Relaxed structures from a DFT study of these cases:
- an O vacancy with added 2 H near the interface of amorphous SiO2 on amorphous InGaZnO4
- an O vacancy near the interface of amorphous SiO2 on amorphous InGaZnO4

They can include metastable forms and reference structures, such as a clean host or a free molecule. Learned potentials proposed many of the starting structures, and made any amorphous part.

A periodic cell (Ga20H2In20O149Si35Zn20), relaxed in r2SCAN:
246
Lattice="11 0 0 0 11 0 0 0 26.3236" pbc="T T T"
O 6.961 4.55 0.049
O 4.808 10.356 0.009
Si 9.325 10.046 0.131
O 7.639 9.971 0.184
O 6.865 1.907 0.433
Zn 8.996 2.14 0.405
O 9.794 0.501 0.534
O 1.544 7.499 0.504
O 4.72 3.722 0.569
Zn 0.464 5.779 0.612
O 2.188 2.533 0.723
Ga 6.324 0.181 0.759
O 2.165 10.484 0.808
In 5.416 5.788 0.932
O 9.537 5.96 1.037
O 6.656 7.459 1.135
H 10.044 3.272 1.248
O 9.993 8.975 1.171
In 8.626 7.527 1.931
Ga 0.909 8.677 1.932
Zn 2.982 3.892 2.003
In 1.866 1.02 2.196
O 1.119 4.767 2.2
O 6.042 10.76 2.5
Ga 10.65 3.6 2.735
O 4.298 5.385 2.671
Zn 4.601 9.364 2.725
O 2.702 8.437 2.842
H 8.722 3.578 3.041
O 10.951 7.446 3.093
O 0.723 10.226 3.12
O 5.95 2.793 3.196
O 0.331 1.983 3.261
O 3.491 10.914 3.337
O 3.065 2.522 3.453
Zn 7.799 2.463 3.629
O 8.15 8.517 3.689
Ga 5.532 4.481 3.794
Zn 3.669 6.974 3.754
O 6.979 5.617 3.904
Zn 0.835 5.879 3.901
Zn 7.367 10.24 3.896
In 5.001 1.163 4.042
Ga 2.222 9.836 4.157
O 8.508 0.784 4.253
O 5.133 8.2 4.269
O 10.436 4.516 4.438
In 10.607 0.596 4.65
In 9.952 8.147 4.798
Zn 6.819 7.362 4.912
O 2.432 6.135 4.956
Ga 2.539 2.201 5.198
In 8.452 4.876 5.26
O 6.134 10.852 5.306
O 1.714 0.555 5.389
O 4.749 4.552 5.458
O 7.263 3.138 5.634
O 2.642 9.006 5.711
O 8.597 6.884 5.823
O 10.559 9.823 5.753
O 4.231 1.859 5.933
Zn 5.006 9.282 5.992
O 0.193 6.983 6.103
O 10.087 1.849 6.301
O 1.853 3.553 6.293
Zn 10.867 3.634 6.298
Ga 3.152 4.971 6.309
In 7.907 1.213 6.403
Ga 1.893 7.513 6.519
Ga 5.629 3.504 6.76
O 6.211 7.915 6.947
O 9.431 4.726 7.244
In 1.981 10.476 7.254
O 3.031 6.391 7.455
Ga 9.984 6.571 7.48
O 8.169 10.469 7.484
O 6.113 1.81 7.635
Zn 10.038 9.78 7.636
O 4.23 10.123 7.594
Ga 4.489 0.944 7.681
O 6.555 4.9 7.701
O 3.984 3.89 7.908
Ga 7.506 8.802 7.903
O 2.727 1.247 8.214
O 1.556 8.604 8.177
Zn 10.352 1.644 8.338
O 9.202 8.075 8.257
Zn 5.638 6.589 8.375
O 8.478 2.2 8.456
Ga 2.381 3.02 8.466
O 0.298 10.973 8.454
Ga 7.96 4.016 8.579
O 0.546 3.218 8.77
O 0.356 6.117 8.753
Ga 6.804 1.459 9.429
In 2.268 6.947 9.403
O 4.34 7.619 9.502
O 6.837 9.071 9.613
O 5.02 0.696 9.71
Ga 10.769 4.654 9.664
Zn 4.841 4.104 9.842
In 4.751 9.596 9.761
O 6.624 3.288 9.935
O 8.933 4.901 9.904
Zn 0.919 9.642 9.982
O 3.129 3.029 10.254
O 6.262 6.087 10.434
O 3.467 5.552 10.585
O 2.827 10.111 10.75
O 7.665 0.69 10.867
In 8.357 9.628 10.907
O 10.308 10.328 10.854
In 3.139 1.118 10.982
O 1.373 7.995 11.083
Ga 7.917 5.839 11.205
O 0.527 4.97 11.323
Ga 4.764 6.726 11.323
O 9.763 2.522 11.414
Zn 2.356 4.26 11.535
O 8.954 7.295 11.653
Ga 10.571 0.899 11.818
In 7.733 2.663 11.812
O 1.268 1.602 11.966
O 4.755 8.501 12.04
In 0.129 6.907 12.343
O 5.706 2.513 12.359
Zn 10.562 3.838 12.613
O 7.613 4.646 12.584
In 2.688 8.931 12.725
O 7.572 9.476 12.832
O 3.598 1.111 13.063
O 4.566 5.722 13.078
O 9.919 0.064 13.403
O 2.184 6.869 13.391
Si 5.103 1.539 13.544
O 2.449 4.172 13.466
Zn 8.502 7.889 13.542
Ga 5.753 9.199 13.524
O 10.229 5.503 13.639
O 5.927 0.137 13.657
Zn 7.905 0.215 13.713
O 10.396 8.396 13.684
O 1.363 10.165 13.752
In 5.958 4.222 13.895
Si 3.114 5.627 13.897
In 1.896 2.036 13.991
O 8.212 2.112 14.012
O 10.854 2.693 14.143
Si 10.826 9.891 14.133
O 6.633 7.748 14.392
O 4.077 9.219 14.508
O 5.092 2.537 14.79
Si 9.462 2.558 14.976
Si 9.76 5.465 15.186
O 8.652 6.656 15.406
O 9.095 4.038 15.542
O 6.36 5.297 15.54
O 3.429 5.651 15.486
Si 6.998 6.732 15.619
O 10.364 10.033 15.698
O 2.107 2.036 15.972
O 0.048 5.714 16.116
Si 4.054 9.702 16.073
O 9.721 1.557 16.215
O 5.38 10.604 16.272
O 2.743 10.532 16.495
O 7.896 10.771 16.459
Si 9.502 0.014 16.645
Si 3.602 5.128 17.014
O 6.652 7.416 17.04
Si 2.474 1.016 17.134
O 4.406 3.752 17.079
O 4.22 8.473 17.097
Si 6.514 0.195 17.234
O 6.321 1.794 17.39
O 2.1 4.963 17.627
Si 0.588 5.53 17.615
Si 4.972 2.532 17.942
Si 5.263 7.515 17.872
O 3.794 1.424 18.005
O 4.457 6.126 17.97
O 1.273 0.938 18.217
O 9.925 10.769 18.176
O 0.57 7.011 18.28
O 10.595 4.558 18.453
O 6.476 10.545 18.72
Si 10.92 0.719 19.039
O 10.081 2.084 19.277
O 5.74 8.092 19.322
O 5.372 3.081 19.425
O 2.606 8.142 19.585
Si 10.356 3.598 19.729
Si 1.169 7.399 19.714
Si 5.879 9.619 19.893
O 4.355 9.989 20.325
O 0.267 0.044 20.458
O 3.15 4.002 20.451
O 0.177 8.405 20.503
O 0.678 3.543 20.647
O 1.388 6.05 20.566
Si 4.734 3.855 20.673
O 9.129 4.155 20.657
O 5.284 5.375 20.849
Si 3.34 8.852 20.85
Si 1.8 4.588 21.086
O 6.742 9.785 21.244
Si 0.617 9.739 21.327
O 4.056 7.678 21.726
O 2.191 9.607 21.7
O 5.014 3.041 22.045
Si 5.03 6.428 22.049
Si 8.853 3.996 22.241
O 6.494 6.991 22.396
O 7.6 3.021 22.503
O 1.941 4.724 22.688
O 10.847 9.831 22.724
Si 6.771 10.371 22.774
O 6.096 0.84 22.869
O 10.229 3.498 22.934
O 8.919 8.054 22.854
Si 6.167 2.439 22.997
O 8.538 5.427 22.999
O 8.351 10.619 23.096
Si 7.857 6.903 23.21
O 4.397 5.591 23.316
Si 9.453 9.491 23.416
O 6.116 9.361 23.83
Si 2.947 5.092 23.886
O 5.882 2.888 24.535
Si 10.606 3.494 24.511
O 2.382 6.384 24.703
O 0.764 2.409 24.809
O 3.005 3.74 24.797
O 7.575 6.933 24.819
O 9.719 9.45 25.002
O 3.011 0.961 25.101
O 2.869 9.114 25.086
O 9.123 3.192 25.169
O 10.9 4.972 25.16
Si 2.278 2.408 25.429
In 8.733 5.305 25.599
In 6.177 8.475 25.648
Si 2.761 7.6 25.71
Si 3.194 10.52 25.886
Si 6.043 3.211 26.113
O 4.309 7.288 26.207

A periodic cell (Ga20H2In20O149Si35Zn20, charge +2), relaxed in r2SCAN:
246
Lattice="11 0 0 0 11 0 0 0 26.3236" pbc="T T T"
O 6.941 4.515 0.073
Si 9.39 10.102 0.066
O 4.74 10.284 0.092
O 7.702 9.985 0.215
O 6.794 1.862 0.364
Zn 8.835 2.067 0.355
O 9.889 0.556 0.471
Zn 0.43 5.83 0.485
O 1.626 7.439 0.5
O 4.681 3.702 0.581
Ga 6.301 0.135 0.729
O 2.129 2.485 0.677
O 2.039 10.337 0.709
In 5.42 5.785 0.94
O 9.521 5.983 0.96
O 6.679 7.457 1.115
O 10.122 9.038 1.073
H 9.573 3.138 1.507
In 8.695 7.654 1.745
Ga 1.011 8.77 1.812
Zn 2.921 3.861 1.869
In 1.641 0.934 1.998
O 0.994 4.742 2.158
O 6.057 10.756 2.49
O 4.173 5.454 2.587
Zn 4.557 9.48 2.618
Ga 10.582 3.598 2.703
O 2.787 8.559 2.808
O 0.064 7.516 2.998
O 0.73 10.292 3.078
O 3.427 0.168 3.209
O 6.103 2.778 3.155
H 7.431 5.237 3.166
O 0.524 2.123 3.323
O 8.255 8.612 3.522
O 3.409 2.993 3.6
Zn 1.155 6.07 3.57
Ga 5.063 4.206 3.723
Zn 3.779 7.075 3.747
Zn 7.926 2.655 3.762
O 6.725 5.472 3.789
Zn 7.501 10.341 3.811
In 5.122 1.153 4.026
O 9.303 4.059 3.951
Ga 2.261 9.99 4.129
O 8.615 0.887 4.179
O 5.195 8.306 4.227
Zn 6.867 7.484 4.644
In 10.665 0.662 4.684
In 9.989 8.109 4.719
O 2.489 6.194 4.888
Ga 2.613 2.275 5.141
O 6.263 10.862 5.289
O 1.782 0.621 5.355
O 4.797 4.642 5.497
O 8.466 6.906 5.542
In 8.132 4.909 5.637
O 2.648 9.051 5.634
O 7.181 3.043 5.682
O 10.622 9.8 5.665
O 4.302 1.879 5.918
O 0.189 6.923 6.036
Zn 5.128 9.29 6.029
O 1.844 3.6 6.23
Ga 3.159 4.995 6.3
In 7.918 1.169 6.432
O 10.099 1.799 6.381
Ga 1.899 7.539 6.431
Zn 10.914 3.515 6.7
Ga 5.569 3.429 6.762
O 6.254 7.929 7.006
O 9.524 4.781 7.233
In 2.02 10.457 7.237
O 3.027 6.427 7.401
O 8.281 10.432 7.47
O 6.675 4.869 7.592
Ga 10.18 6.543 7.56
Zn 10.14 9.695 7.558
O 4.245 10.105 7.583
Ga 4.496 0.914 7.722
O 6.12 1.756 7.694
O 3.994 3.896 7.916
Ga 7.57 8.8 7.935
O 1.507 8.561 8.073
O 2.73 1.256 8.156
O 9.261 8.008 8.163
Zn 5.71 6.622 8.399
Zn 10.282 1.494 8.482
O 8.481 2.199 8.509
Ga 2.406 3.006 8.504
O 0.34 10.914 8.459
O 0.532 3.181 8.738
Ga 7.907 3.975 8.702
O 0.464 6.013 8.793
In 2.303 6.982 9.373
Ga 6.754 1.456 9.497
O 4.351 7.628 9.499
O 6.899 9.107 9.639
Ga 10.775 4.593 9.736
O 4.98 0.684 9.751
In 4.792 9.584 9.837
Zn 4.808 4.112 9.903
O 8.947 4.931 9.901
O 6.58 3.302 9.953
Zn 0.908 9.68 10.039
O 3.11 3.016 10.271
O 6.279 6.1 10.397
O 3.481 5.55 10.575
O 2.822 10.11 10.764
O 10.293 10.424 10.845
O 7.638 0.714 10.907
In 3.129 1.113 11.048
O 1.358 8.001 11.044
In 8.364 9.675 11.003
Ga 7.923 5.86 11.224
Ga 4.776 6.725 11.329
O 9.759 2.562 11.416
O 0.534 4.962 11.361
Zn 2.366 4.277 11.56
O 8.95 7.322 11.658
Ga 10.572 0.948 11.885
In 7.732 2.636 11.903
O 1.269 1.65 11.993
O 4.785 8.521 12.021
In 0.138 6.926 12.35
O 5.681 2.518 12.359
O 7.591 4.652 12.577
Zn 10.544 3.866 12.658
In 2.7 8.944 12.746
O 7.598 9.495 12.921
O 3.59 1.111 13.105
O 4.573 5.74 13.067
O 9.905 0.077 13.427
O 2.194 6.886 13.371
O 2.462 4.194 13.481
Ga 5.763 9.2 13.547
Si 5.101 1.545 13.561
O 10.202 5.538 13.64
Zn 8.513 7.878 13.579
O 5.927 0.146 13.665
O 10.408 8.413 13.678
O 1.36 10.188 13.728
Zn 7.895 0.197 13.919
In 5.948 4.239 13.923
Si 3.124 5.652 13.904
In 1.902 2.074 14.029
O 8.211 2.123 14.053
Si 10.833 9.906 14.14
O 10.846 2.699 14.152
O 6.607 7.708 14.369
O 4.077 9.211 14.504
O 5.099 2.547 14.8
Si 9.467 2.58 15.011
Si 9.759 5.496 15.199
O 8.647 6.685 15.415
O 3.451 5.678 15.484
O 9.106 4.065 15.559
O 6.379 5.287 15.569
Si 6.987 6.737 15.628
O 10.382 10.041 15.706
O 2.099 2.074 16
O 0.062 5.749 16.099
Si 4.047 9.703 16.073
O 9.735 1.569 16.235
O 5.391 10.583 16.259
O 7.901 10.795 16.395
O 2.744 10.559 16.46
Si 9.512 0.021 16.649
Si 3.605 5.135 17.015
O 6.632 7.449 17.027
Si 2.47 1.026 17.139
O 4.401 3.754 17.068
O 4.192 8.48 17.105
Si 6.519 0.192 17.219
O 6.317 1.788 17.372
O 2.1 4.974 17.611
Si 0.591 5.548 17.603
Si 4.972 2.533 17.929
Si 5.249 7.526 17.874
O 3.795 1.423 18.005
O 4.462 6.128 17.972
O 1.26 0.921 18.205
O 9.899 10.769 18.184
O 0.573 7.02 18.279
O 10.587 4.57 18.422
O 6.506 10.534 18.7
Si 10.907 0.728 19.032
O 10.065 2.094 19.247
O 5.737 8.095 19.322
O 5.381 3.088 19.407
O 2.614 8.131 19.587
Si 10.346 3.607 19.694
Si 1.168 7.406 19.714
Si 5.88 9.627 19.877
O 4.355 10 20.298
O 3.146 4.037 20.395
O 0.262 0.073 20.456
O 0.181 8.429 20.487
O 0.667 3.544 20.613
Si 4.725 3.872 20.637
O 9.12 4.166 20.628
O 1.364 6.062 20.585
O 5.291 5.385 20.834
Si 3.346 8.863 20.838
Si 1.79 4.586 21.049
O 6.721 9.793 21.246
Si 0.628 9.762 21.304
O 4.061 7.694 21.733
O 2.2 9.628 21.685
O 4.971 3.053 22.018
Si 5.023 6.433 22.031
Si 8.838 3.995 22.204
O 6.482 6.995 22.412
O 7.562 3.057 22.484
O 1.941 4.66 22.66
O 10.855 9.849 22.703
O 8.91 8.071 22.818
Si 6.761 10.402 22.759
O 6.079 0.866 22.867
O 10.194 3.457 22.909
Si 6.131 2.466 22.964
O 8.555 5.427 22.994
O 8.346 10.648 23.06
Si 7.87 6.906 23.177
O 4.39 5.574 23.293
Si 9.447 9.515 23.356
Si 2.956 5.025 23.841
O 6.114 9.425 23.861
O 5.84 2.931 24.506
Si 10.587 3.444 24.475
O 2.375 6.284 24.707
O 0.747 2.352 24.759
O 3.014 3.664 24.76
O 7.602 6.929 24.799
O 9.709 9.476 24.945
O 2.893 9.03 25.021
O 2.985 0.885 25.112
O 10.89 4.92 25.126
O 9.12 3.157 25.176
Si 2.257 2.349 25.363
In 8.7 5.257 25.539
In 6.206 8.427 25.599
Si 2.805 7.518 25.658
Si 3.163 10.422 25.842
Si 5.989 3.202 26.087
O 4.361 7.235 26.131

A periodic cell (Ga20H2In20O149Si35Zn20, charge +2), relaxed in r2SCAN:
246
Lattice="11 0 0 0 11 0 0 0 26.3236" pbc="T T T"
O 6.932 4.44 0.086
Si 9.275 9.912 0.109
O 7.581 9.897 0.179
O 4.641 10.242 0.164
O 6.68 1.785 0.313
O 9.732 0.389 0.506
O 4.642 3.724 0.548
Zn 0.562 5.75 0.519
O 1.593 7.436 0.545
Ga 6.197 0.058 0.73
O 2.199 2.487 0.697
O 1.972 10.349 0.755
In 5.435 5.733 0.976
O 6.842 7.271 1.08
O 9.98 8.843 1.125
O 9.58 5.577 1.314
Ga 0.926 8.729 1.887
Zn 2.923 3.905 1.984
In 8.741 7.369 2.045
In 1.822 0.98 2.094
O 1.005 4.763 2.171
H 8.826 3.225 2.34
O 6.046 10.753 2.505
Ga 10.276 4.046 2.623
O 4.244 5.389 2.672
Zn 4.541 9.409 2.696
O 2.642 8.523 2.86
O 0.152 2.249 3.071
O 5.908 2.831 3.129
O 10.916 7.503 3.104
O 0.687 10.371 3.093
O 3.471 0.012 3.275
H 0.977 2.684 3.409
Zn 7.783 2.537 3.544
O 2.707 2.594 3.455
Zn 3.62 7.023 3.743
O 8.16 8.537 3.655
Ga 5.509 4.514 3.794
Zn 7.439 10.28 3.844
O 6.987 5.617 3.877
In 5.08 1.134 4.029
Zn 0.769 5.926 3.951
O 8.544 0.869 4.152
O 5.098 8.234 4.227
Ga 2.192 9.948 4.165
O 10.191 4.657 4.395
In 10.601 0.664 4.628
Zn 6.796 7.438 4.844
O 2.397 6.164 4.928
In 9.921 8.194 4.853
O 1.694 0.613 5.344
Ga 2.586 2.233 5.273
O 6.199 10.848 5.28
O 4.734 4.587 5.448
O 7.271 3.126 5.493
In 8.264 4.997 5.515
O 2.616 9.062 5.686
O 10.58 9.885 5.734
O 4.301 1.904 5.856
O 8.508 7.018 5.855
Zn 5.021 9.3 5.996
O 0.177 7.002 6.11
O 10.099 1.924 6.247
O 1.829 3.624 6.256
Zn 10.844 3.722 6.284
Ga 3.137 5.025 6.302
In 7.925 1.248 6.371
Ga 1.877 7.573 6.523
Ga 5.591 3.503 6.743
O 6.191 7.945 6.957
O 9.486 4.804 7.271
In 1.989 10.504 7.255
O 3.026 6.448 7.432
O 8.192 10.484 7.412
O 6.13 1.837 7.593
O 6.661 4.899 7.553
Ga 10.058 6.627 7.576
Zn 10.059 9.838 7.644
O 4.222 10.146 7.571
Ga 4.52 0.949 7.716
O 3.996 3.937 7.891
Ga 7.525 8.827 7.879
O 2.742 1.333 8.044
O 1.534 8.633 8.165
Zn 10.373 1.692 8.325
O 9.235 8.131 8.274
O 0.323 0.033 8.437
O 8.493 2.228 8.408
Zn 5.675 6.63 8.388
Ga 2.396 3.061 8.489
Ga 7.956 4.025 8.619
O 0.562 3.253 8.763
O 0.4 6.132 8.802
Ga 6.818 1.479 9.414
In 2.293 6.984 9.413
O 4.345 7.641 9.502
O 6.86 9.111 9.59
O 5.023 0.726 9.665
Ga 10.783 4.66 9.701
In 4.777 9.611 9.798
O 6.623 3.313 9.897
Zn 4.841 4.116 9.894
O 8.946 4.94 9.894
Zn 0.933 9.674 10.012
O 3.143 3.023 10.25
O 6.268 6.095 10.385
O 3.482 5.552 10.575
O 2.848 10.147 10.732
O 7.672 0.707 10.833
O 10.315 10.379 10.823
In 8.376 9.637 10.923
In 3.15 1.139 11.055
O 1.395 8.021 11.088
Ga 7.921 5.861 11.206
O 0.54 4.978 11.348
Ga 4.775 6.734 11.325
O 9.761 2.554 11.401
Zn 2.365 4.267 11.547
O 8.951 7.319 11.643
Ga 10.579 0.934 11.823
In 7.731 2.641 11.845
O 1.275 1.647 11.978
O 4.777 8.524 12.023
O 5.686 2.497 12.318
In 0.151 6.92 12.358
Zn 10.548 3.858 12.634
O 7.594 4.648 12.555
In 2.709 8.937 12.756
O 7.591 9.495 12.841
O 3.6 1.117 13.111
O 4.583 5.74 13.064
O 9.924 0.079 13.386
O 2.2 6.876 13.384
Si 5.12 1.549 13.546
O 2.475 4.181 13.47
Ga 5.772 9.208 13.534
O 10.212 5.527 13.641
Zn 8.519 7.899 13.554
O 5.94 0.145 13.663
O 10.41 8.416 13.664
O 1.371 10.189 13.729
Zn 7.918 0.206 13.787
In 5.976 4.251 13.913
Si 3.134 5.639 13.9
In 1.891 2.061 14.024
O 8.215 2.118 14.014
O 10.848 2.703 14.149
Si 10.837 9.911 14.121
O 6.652 7.753 14.385
O 4.095 9.207 14.508
O 5.143 2.559 14.779
Si 9.459 2.567 14.992
Si 9.762 5.478 15.198
O 8.666 6.679 15.424
O 9.086 4.051 15.54
O 3.455 5.668 15.482
O 6.375 5.32 15.554
Si 7.012 6.757 15.633
O 10.368 10.045 15.68
O 2.101 2.051 15.997
O 0.061 5.703 16.115
Si 4.064 9.691 16.08
O 9.715 1.557 16.221
O 5.4 10.576 16.284
O 2.757 10.54 16.463
O 7.905 10.76 16.472
Si 9.512 0.009 16.651
O 4.411 3.744 17.046
Si 3.619 5.129 17.01
O 6.652 7.452 17.042
Si 2.488 1.009 17.136
O 4.201 8.463 17.109
Si 6.522 0.18 17.257
O 6.332 1.782 17.39
O 2.119 4.973 17.623
Si 0.6 5.519 17.616
Si 4.982 2.533 17.92
Si 5.262 7.516 17.88
O 3.812 1.418 17.997
O 4.485 6.111 17.973
O 1.304 0.897 18.228
O 9.95 10.737 18.172
O 0.555 6.993 18.294
O 10.623 4.529 18.453
O 6.469 10.544 18.752
Si 10.946 0.685 19.037
O 10.108 2.05 19.254
O 5.73 8.084 19.336
O 5.365 3.111 19.395
O 2.586 8.099 19.618
Si 10.382 3.556 19.715
Si 1.134 7.384 19.734
Si 5.854 9.609 19.912
O 4.326 9.967 20.34
O 0.283 0.036 20.472
O 3.155 4.085 20.461
O 0.147 8.405 20.511
Si 4.737 3.876 20.647
O 9.136 4.072 20.643
O 1.311 6.044 20.615
O 0.684 3.51 20.668
O 5.345 5.369 20.877
Si 3.322 8.822 20.872
Si 1.777 4.589 21.1
Si 0.606 9.727 21.337
O 6.689 9.752 21.293
O 2.172 9.565 21.738
O 4.056 7.654 21.752
O 4.99 3.009 21.996
Si 5.031 6.41 22.07
Si 8.836 3.922 22.213
O 7.587 2.95 22.508
O 6.466 6.98 22.52
O 1.905 4.696 22.716
O 10.812 9.836 22.73
O 8.909 8.014 22.802
Si 6.715 10.338 22.815
O 6.047 0.812 22.919
O 8.536 5.363 22.929
Si 6.125 2.413 22.958
O 10.171 3.414 22.989
Si 7.902 6.827 23.185
O 8.299 10.576 23.152
O 4.383 5.545 23.318
Si 9.421 9.445 23.388
Si 2.964 4.99 23.881
O 6.05 9.373 23.919
O 5.832 2.93 24.482
Si 10.6 3.479 24.537
O 3.042 3.594 24.727
O 0.747 2.391 24.832
O 2.42 6.204 24.839
O 7.706 6.849 24.824
O 9.663 9.333 24.983
O 2.939 0.838 25.117
O 2.843 8.988 25.069
O 10.841 4.993 25.157
Si 2.273 2.322 25.397
O 9.193 3.178 25.351
In 6.271 8.319 25.621
In 8.708 5.243 25.733
Si 2.808 7.497 25.738
Si 3.089 10.39 25.886
Si 5.933 3.179 26.065
O 4.372 7.249 26.241
Zn 8.63 1.729 26.307

A periodic cell (Ga20H2In20O149Si35Zn20, charge +4), relaxed in r2SCAN:
246
Lattice="11 0 0 0 11 0 0 0 26.3236" pbc="T T T"
O 7.119 4.51 0.074
Zn 0.789 5.943 0.133
O 7.637 9.986 0.175
O 4.708 10.329 0.298
O 6.716 1.913 0.45
O 2.363 2.664 0.549
O 4.796 3.944 0.547
O 1.716 7.659 0.507
Ga 6.309 0.214 0.747
O 2.049 10.558 0.733
O 9.831 5.744 1.03
In 5.652 5.85 1
O 10.129 9.232 1.016
O 7.067 7.358 1.053
Zn 9.543 1.341 1.591
Ga 1.042 9.08 1.72
Zn 3.145 4.062 1.807
In 9.032 7.601 1.822
O 1.281 5.112 1.977
In 1.85 1.325 2.052
Ga 10.615 4.272 2.147
O 10.957 2.472 2.218
Zn 4.51 9.65 2.529
O 6.087 10.873 2.529
O 4.354 5.616 2.668
O 2.675 8.715 2.874
O 10.975 7.774 2.994
O 0.708 10.684 3.009
O 6.013 2.99 3.173
O 3.509 0.207 3.335
O 8.736 1.063 3.287
O 2.787 2.801 3.277
H 8.522 5.008 3.274
O 9.198 4.299 3.386
Zn 1.316 6.466 3.39
O 8.321 8.667 3.468
Zn 7.635 10.445 3.673
Zn 7.906 2.79 3.789
Ga 5.464 4.61 3.836
Zn 3.861 7.235 3.797
O 6.987 5.664 3.927
In 5.178 1.289 4.035
Ga 2.198 10.183 4.123
O 5.247 8.503 4.17
Zn 6.95 7.578 4.446
In 10.531 0.809 4.527
O 2.455 6.507 4.902
In 9.968 8.337 4.852
Ga 2.505 2.489 5.066
O 6.58 0.128 5.227
O 1.538 0.917 5.304
O 4.694 4.83 5.491
O 7.093 3.217 5.627
O 1.674 9.317 5.6
O 9.69 10.238 5.635
O 4.205 2.13 5.734
O 9.717 2.246 5.736
O 8.436 7.137 5.739
O 1.605 3.871 5.914
In 7.848 5.171 5.918
Zn 5.392 9.523 5.901
O 0.134 7.17 6.145
Ga 2.974 5.136 6.235
In 7.881 1.355 6.489
Ga 1.841 7.752 6.535
Ga 5.329 3.462 6.732
Zn 10.792 3.555 6.686
O 3.963 10.38 6.842
O 6.116 8.124 7.102
O 9.486 4.949 7.244
In 1.823 10.741 7.225
O 3.065 6.619 7.387
O 5.972 1.875 7.647
Ga 10.028 6.754 7.551
Zn 9.765 10.125 7.631
O 3.709 4.031 7.731
O 6.5 4.879 7.682
Ga 4.501 0.795 7.821
Zn 5.205 6.63 8.023
O 7.758 10.707 7.972
O 9.214 8.305 8.189
Ga 7.423 8.814 8.167
O 0.098 0.277 8.291
O 8.577 2.267 8.343
O 1.645 8.806 8.273
O 2.781 1.283 8.41
Ga 2.495 3.09 8.709
O 0.599 3.344 8.732
Ga 7.736 3.899 8.778
O 0.349 6.284 8.824
Zn 10.273 1.746 9.235
Ga 6.976 1.024 9.296
In 2.3 7.018 9.455
O 5.157 0.304 9.56
Ga 10.715 4.785 9.628
O 4.424 7.475 9.596
O 8.857 4.889 9.882
O 6.964 8.732 9.943
O 6.741 2.874 9.994
Zn 0.944 9.517 10.027
In 4.958 9.348 10.262
O 3.322 2.99 10.431
Zn 5.154 3.704 10.746
O 6.121 5.505 10.819
O 3.163 5.612 10.759
O 10.386 10.279 10.816
O 7.691 0.387 10.886
O 2.96 9.982 10.905
In 3.099 1 11.021
O 9.79 2.245 11.172
O 1.374 7.958 11.189
In 8.505 9.396 11.195
O 0.368 4.851 11.344
Ga 7.899 5.655 11.348
Ga 4.672 6.472 11.438
Zn 2.209 4.184 11.618
O 8.883 7.15 11.775
O 1.289 1.568 11.924
In 7.753 2.24 11.868
Ga 10.654 0.75 11.957
O 4.814 8.27 12.155
O 5.664 2.46 12.342
Zn 10.186 3.815 12.537
In 0.25 6.769 12.465
O 7.915 4.274 12.614
In 2.707 8.831 12.864
O 3.555 1.087 13.1
O 7.642 9.326 13.115
O 4.594 5.455 13.164
O 9.887 10.902 13.427
O 5.895 0.02 13.514
Si 5.078 1.425 13.548
O 2.378 4.086 13.544
O 2.261 6.76 13.466
Ga 5.801 9.005 13.647
O 10.244 5.437 13.702
Zn 8.564 7.685 13.723
O 10.451 8.281 13.714
O 1.356 10.126 13.768
O 10.743 2.549 13.924
In 1.849 2.022 14.019
In 6.138 4.051 14.019
Si 3.145 5.48 13.993
Zn 7.83 0.012 14.123
O 8.17 1.935 14.06
Si 10.842 9.778 14.186
O 6.6 7.489 14.463
O 4.114 9.11 14.554
O 5.212 2.376 14.813
Si 9.472 2.435 14.944
Si 9.814 5.351 15.255
O 9.143 3.908 15.533
O 8.692 6.535 15.501
O 3.458 5.567 15.566
O 6.469 5.093 15.673
Si 7.03 6.564 15.735
O 10.38 9.902 15.747
O 2.072 1.964 15.988
O 0.12 5.586 16.141
Si 4.099 9.63 16.118
O 9.848 1.453 16.158
O 5.442 10.538 16.226
O 7.931 10.774 16.361
O 2.782 10.465 16.476
Si 9.556 10.945 16.662
Si 2.479 0.935 17.137
O 4.431 3.672 17.104
Si 3.622 5.046 17.097
O 6.689 7.283 17.126
O 4.299 8.424 17.15
Si 6.547 0.141 17.227
O 6.338 1.725 17.433
O 2.127 4.876 17.711
Si 0.635 5.49 17.661
Si 5.296 7.434 17.948
O 3.803 1.34 17.997
Si 4.977 2.453 17.982
O 4.471 6.057 18.04
O 1.28 0.805 18.209
O 0.632 7.006 18.234
O 9.884 10.757 18.212
O 10.603 4.585 18.516
O 6.575 10.427 18.672
Si 10.93 0.691 19.054
O 10.157 2.092 19.253
O 5.776 8.03 19.383
O 5.338 3.002 19.472
O 2.644 8.155 19.543
Si 1.206 7.421 19.672
Si 10.377 3.593 19.762
Si 5.912 9.584 19.88
O 4.385 10.009 20.233
O 0.213 8.434 20.448
O 0.254 0.066 20.497
O 3.125 3.988 20.506
O 1.417 6.083 20.548
Si 4.71 3.819 20.697
O 9.104 4.079 20.667
O 0.642 3.599 20.762
O 5.281 5.337 20.843
Si 3.376 8.882 20.794
Si 1.799 4.639 21.119
Si 0.657 9.742 21.306
O 6.714 9.786 21.261
O 4.12 7.724 21.678
O 2.234 9.627 21.666
Si 5.074 6.46 21.981
O 4.971 3.024 22.087
Si 8.827 3.876 22.23
O 6.562 6.954 22.336
O 7.566 2.938 22.5
O 1.953 4.86 22.729
O 8.977 7.951 22.665
O 10.888 9.774 22.72
Si 6.76 10.356 22.784
O 6.076 0.813 22.968
Si 6.127 2.416 23.021
O 10.128 3.279 22.993
O 8.578 5.305 23.031
O 8.364 10.55 23.048
Si 7.935 6.817 23.108
O 4.451 5.713 23.314
Si 9.45 9.386 23.269
Si 3.06 5.113 23.862
O 6.12 9.353 23.87
O 5.917 2.971 24.538
Si 10.751 3.399 24.46
O 0.98 2.397 24.638
O 3.221 3.7 24.638
O 7.719 6.888 24.74
O 2.51 6.278 24.93
O 9.586 9.202 24.879
O 10.913 4.952 24.984
O 3.164 0.931 25.073
O 3.001 9.12 25.064
Si 2.474 2.411 25.278
O 9.493 3.042 25.51
In 8.807 5.245 25.529
H 9.236 2.087 25.559
In 6.404 8.392 25.604
Si 2.976 7.638 25.745
Si 3.221 10.518 25.891
Si 6.084 3.248 26.117
O 9.676 0.614 26.233
Si 9.284 10.069 26.191
O 4.521 7.362 26.26
